Within DFT-LDA, Mn4SnSb3 (No. 187) (moments aligned ↑↑↓) is found to have a magnetic moment per atom of 0.4 μB per atom.